Compound; Symmetry; Theory; Heat of formation [eV/atom]
cubic PtSbAs; P213; DFT (PBEsol); -0.51